Q: What does CCSD(T)//ωB97X-D3(BJ) give for the process e⁻ + TaCl5(PH3) → TaCl5⁻ + PH3 (DEA, gas phase) (remark: not checked against measurements)?
A: The 0 K thermochemical threshold energy is -1.95 eV.

Task: estimate the CCSD(T)//ωB97X-D3(BJ) result for dissociative electron ionisation of an isolated MoCl5(NH2) molecule into MoCl5⁺, neutral NH2 and 2 outgoing electrons (remark: not checked against measurements; some of this molecule's thresholds have a large triples correction).
Answer: 0 K thermochemical threshold energy 10.78 eV

Q: What does r2SCAN-D4//ωB97X-D3(BJ) give for the gas-phase dissociative ionization e⁻ + V(vinyl)4 → V(vinyl)3 + C2H3⁺ + 2 e⁻ (remark: not checked against measurements)?
A: The 0 K thermochemical threshold energy is 10.97 eV.

Task: estimate the B2GP-PLYP-D3(BJ)//ωB97X-D3(BJ) result for the gas-phase dissociative electron attachment e⁻ + TeCl(NHtBu) → TeCl⁻ + NHtBu (remark: not checked against measurements).
Answer: 0 K thermochemical threshold energy 0.02 eV

Task: estimate the ωB97M-V//ωB97X-D3(BJ) result for the gas-phase dissociative ionization e⁻ + Hf(vinyl)(NMe2)3 → Hf(vinyl)(NMe2)2 + NMe2⁺ (rearranged) + 2 e⁻ (remark: not checked against measurements).
Answer: 0 K thermochemical threshold energy 9.96 eV

Q: What does CCSD(T)//ωB97X-D3(BJ) give for the gas-phase dissociative ionization e⁻ + GaBr3(SMe2) → GaBr3 + Me2S⁺ + 2 e⁻ (remark: not checked against measurements)?
A: The 0 K thermochemical threshold energy is 9.76 eV.

Q: What does CCSD(T)//ωB97X-D3(BJ) give for the gas-phase dissociative electron attachment e⁻ + CHF2CF2CHF2 → CHF2CF2⁻ + CHF2 (parent molecule: 1,1,2,2,3,3-hexafluoropropane) (remark: not checked against measurements)?
A: The 0 K thermochemical threshold energy is 2.37 eV.

Q: What does PBE0-D3(BJ)//ωB97X-D3(BJ) give for the gas-phase dissociative ionization e⁻ + YEt2(OH) → YEt(OH)⁺ (rearranged) + C2H5 + 2 e⁻ (remark: not checked against measurements)?
A: The 0 K thermochemical threshold energy is 7.88 eV.

Task: estimate the PBE0-D3(BJ)//ωB97X-D3(BJ) result for the gas-phase channel e⁻ + TiCl4·C5H5N → TiCl3·C5H5N + Cl⁺ + 2 e⁻ (py: pyridine) (remark: not checked against measurements).
Answer: 0 K thermochemical threshold energy 15.98 eV

Q: What does CCSD(T)//ωB97X-D3(BJ) give for the gas-phase dissociative ionization e⁻ + Si(NMe2)2(OH) → Si(NMe2)(OH) + NMe2⁺ (rearranged) + 2 e⁻ (remark: not checked against measurements)?
A: The 0 K thermochemical threshold energy is 7.61 eV.

Q: What does PBE0-D3(BJ)//ωB97X-D3(BJ) give for the gas-phase dissociative electron attachment e⁻ + RhCp(CO)(thf) → Rh(CO)(thf) + Cp⁻ (thf: tetrahydrofuran) (remark: not checked against measurements)?
A: The 0 K thermochemical threshold energy is 1.09 eV.

Task: estimate the CCSD(T)//ωB97X-D3(BJ) result for the process e⁻ + NbF4(NCO) → NbF4⁻ + NCO (DEA, gas phase) (remark: not checked against measurements).
Answer: 0 K thermochemical threshold energy 2.15 eV